| compound | space group | functional | result |
|---|---|---|---|
| CsRhP | P4/nmm | vdW-DF3-opt2 | energy barrier for interlayer sliding 0.12 meV/Å²; sliding barrier ΔE_slide (larger value if there are two inequivalent gaps) 0.12 meV/Å² |
| Ga2La (0001) | P6/mmm, #191 | DFT-PBE | surface energy 1.21 J/m² |
| GePt3U | P4mm, #99 | DFT-r2SCAN | formation energy -0.81 eV per atom |
| Ca18CrS19 | P-1, #2 | DFT-r2SCAN | formation energy -2.36 eV per atom |
| Ga4Pt (0 0 1) | P4/mmm, #123 | DFT-r2SCAN | surface energy 0.69 J/m² |
| RhYZn (1 0 2) | Pnma, #62 | r2SCAN+rVV10 | surface energy 1.56 J/m² |
| InLaNi | P-62m, #189 | DFT-r2SCAN | theoretical density 7.74 g cm⁻³; energy above the convex hull of competing phases 41 meV/atom; cohesive energy (E_coh) 4.16 eV per atom; DOS(EF) 0.94 per eV per atom |
| Pt5GaP | P4/mmm | r2SCAN+rVV10 | formation energy -0.49 eV per atom |